PET-OMat-S (machine-learned potential) predicts that Cr$_3$Ru (Cmcm) (remark: without LO-TO splitting) has an ω$_{max}$(Γ) of 290 cm^-1.

HSE06 gives Ga$_2$Bi$_2$S$_5$ (P$\bar{3}$m1) (remark: doubtful: it includes the strain energy of another functional's geometry) a heat of formation of -0.30 eV/atom.

PET-OMAD-S (machine-learned potential) gives AgPtB (P-3m1) (-1% uniaxial strain along [11-20]) a strain energy of -0.616 meV/atom and a uniaxial stress (tension positive) of -0.611 GPa.

GAM gives Cu$_2$HgGeSe$_2$Te$_2$ (Amm2) (+2.4% [100] uniaxial strain) a strain energy of 2.192 meV/atom and a uniaxial stress (tension positive) of 1.071 GPa.